DFT results

1. MgZnF4 (I4_1md): DFT-PBEsol mixing energy relative to ZnF2 and MgF2 in the P42/mnm structure 1.539 meV per atom